{"compound": "monoclinic hafnium dioxide", "system": "C-for-O substitution next to a Mg-for-Hf substitution, charge -1, spin 1/2, on the O site with 3 Hf at a mean 2.08 Å, about C1 symmetry, nucleus: O with 4 Hf at 2.15 to 2.22 Å, 2.65 Å from the atom with the most spin", "method": "r2SCAN on HSE06 geometries", "remark": "this charge is never the stable one", "net spin on the atom (in its Voronoi cell) [electrons]": 0.033}
{"compound": "silicon nitride wet-etch step in which aqueous HF with HCl breaks the Si-N bond of the model cluster Si(NH₂)₂(OH)-NH₂", "system": "associative route in 1 M pre-associated etchant with 3 extra explicit solvent waters", "method": "PBE0-D3(BJ)/SMD//B3LYP-D4", "remark": "this method missed its lab check; ωB97M-V's Si-N barriers are far below those from measured etch rates", "Gibbs energy barrier at 25 °C (largest rise from the reactants or any minimum reached first) [kJ/mol]": 39.3, "log10 of the Eyring rate per bond in s⁻¹ (25 °C, 1 mol/L of preassociated etchant)": 5.9}
{"compound": "HfZrO4", "space_group": "Pc", "system": "C on O's site next to Y on Zr's site, polar orthorhombic phase, Hf and Zr in alternate (001) planes, charge +2, spin 1/2, on the O site with 2 Hf and 2 Zr at a mean 2.19 Å, about C1 symmetry, nucleus: Zr with 6 O at 2.06 to 2.19 Å and 1 C at 2.34 Å, 2.34 Å from the atom with the most spin", "method": "hybrid DFT (HSE06)", "net f spin on the atom (in its PAW sphere) [electrons]": 0.001}
{"compound": "cubic molybdenum", "space_group": "Im-3m", "system": "randomly distributed substitutional Ni on Mo sites, concentration of 3.0 per 100 host sites", "method": "DFT (PBEsol)", "root-mean-square displacement of the atoms from their lattice sites [Å]": 0.03, "largest principal strain against the perfect crystal at equal volume (in any cell, uncertain by up to 2 points) [%]": 0.1}